First-principles data

Task: estimate the r²SCAN result for Ce2CoRu3 (R-3m).
Answer: Drude plasma energy ħΩ_p 3.11 eV, root-mean-square Fermi velocity 2.42 ×10⁵ m/s, product of resistivity and mean free path 14.4 ×10⁻¹⁶ Ω m², plasma frequency along the direction where it is lowest 3.06 eV, largest principal value of ω_p 3.20 eV and resistivity–mean free path product along the best axis 12.6 ×10⁻¹⁶ Ω m²

Task: estimate the r²SCAN result for Zr5TaC6 (C2/m).
Answer: real part of the relative permittivity at 633 nm 6.9 and imaginary dielectric function ε_2(633 nm) 14

Q: What does r²SCAN give for Rb3CoRh2Se6 (C2/m)?
A: The per-atom electron population of the occupied Rb(4p) states is 6.0, the VBM-referenced center of mass of the occupied Rb 4p partial DOS is -11.88 eV, the per-atom electron population of the occupied Co(3d) states is 7.7, the VBM-referenced center of mass of the occupied Co 3d partial DOS is -1.25 eV, the per-atom electron population of the occupied Rh(4d) states is 8.0 and the VBM-referenced center of mass of the occupied Rh 4d partial DOS is -2.13 eV.

Task: estimate the r²SCAN result for Ca2NiPd3Ge4 (P-4m2).
Answer: calcium electric field gradient (V_zz) 0.80 ×10²¹ V/m², η_Q(Ca) 0.11, modulus of the calcium nuclear quadrupole coupling e²Qq/h 0.787 MHz and highest zero-field quadrupole resonance frequency of the Ca nuclei 0.169 MHz

Q: What does r²SCAN+rVV10 shifted to the HSE06 gap give for KGdCdTe3 (Cmcm)?
A: The a-axis refractive index at 589 nm is 2.98, the refractive index for 589 nm light polarised parallel to the b-axis is 2.77 and the n_c(589 nm) is 2.93.

Q: What does r²SCAN+rVV10 give for Th2GeSe (R-3m)?
A: The g(E_F) is 0.62 per eV per atom.

Task: estimate the r²SCAN result for Ag2As2O7 (C2/m).
Answer: band-gap shift per unit pressure -6.9 meV/GPa, computed dE_g/d ln V 0.44 eV, computed direct-gap volume deformation potential a_V -0.06 eV, relative change in magnetic moment per unit volumetric strain, (dM/M)/(dV/V) 0.07 and bulk modulus (K) 63.6 GPa

Task: estimate the r²SCAN+rVV10 result for Ba2Pd4Bi3As (P-4m2).
Answer: modulus of the arsenic nuclear quadrupole coupling e²Qq/h 82.0 MHz and highest zero-field quadrupole resonance frequency of the As nuclei 41.0 MHz

Q: What does r²SCAN give for Ta2RhCu (P4mm)?
A: The per-atom electron population of the occupied Ta(5d) states is 3.9, the centroid of the occupied Ta 5d PDOS (E_F = 0) is -2.89 eV, the per-atom electron population of the occupied Rh(4d) states is 8.3, the centroid of the occupied Rh 4d PDOS (E_F = 0) is -3.22 eV, the per-atom electron population of the occupied Cu(3d) states is 9.6 and the centroid of the occupied Cu 3d PDOS (E_F = 0) is -3.78 eV.

Q: What does r²SCAN+rVV10 give for SrCoZnP (P4/nmm)?
A: The relative change in magnetic moment per unit volumetric strain, (dM/M)/(dV/V) is 2.25 and the bulk modulus (K) is 59.4 GPa.

Task: estimate the r²SCAN shifted to the HSE06 gap result for Pb2(C2O4)Cl2 (C2/m).
Answer: refractive index n at 27° from [100] (λ = 589 nm) 2.00, refractive index for 589 nm light polarised parallel to the b-axis 2.09 and principal refractive index at 589 nm (axis inclined 21° to c) 2.17

Task: estimate the r²SCAN result for Zr5Ga (Cmmm).
Answer: unscreened Drude plasma frequency ħω_p 3.13 eV, minimum Drude plasma frequency over polarization directions 3.05 eV, lowest plasmon energy 16.45 eV, plasmonic quality factor −ε_1/ε_2 at 633 nm 0.23, solar absorptance α_s (opaque) 37 % and fraction of daylight transmitted by a 10-nm-thick film 21 %

Q: What does r²SCAN give for TiCrAs (P-62m)?
A: The N_3d(E_F) of Ti in states/(eV·Ti atom) is 0.85, the N_3d(E_F) of Cr in states/(eV·Cr atom) is 0.94, the N_4s(E_F) of As in states/(eV·As atom) is 0.028 and the N_4p(E_F) of As in states/(eV·As atom) is 0.12.

Task: estimate the r²SCAN+rVV10 result for Rb3KAu6S5 (P31m).
Answer: valence-band separation E_v1 − E_v2 0.00 eV

Task: estimate the HSE result for Na6Sn2Se7 (C2/c).
Answer: computed minimum vertical gap between the valence and conduction bands 2.41 eV, computed energy gap including spin-orbit interaction 2.35 eV and computed smallest same-k valence-to-conduction gap with SOC 2.35 eV

Task: estimate the r²SCAN+rVV10 shifted to the HSE06 gap result for InGaSnF6 (P3m1).
Answer: long-wavelength refractive index 1.80, ε_∞ 3.23, real part of the complex refractive index at 589 nm 1.85, long-wavelength Δn 0.046, Δn(589 nm) 0.055 and V_d 19